First-principles data

compound	space group	system	method	ionization potential [eV]
SrYCuS3	Pnma, No. 62	(1 0 1) surface	r2SCAN+rVV10	4.71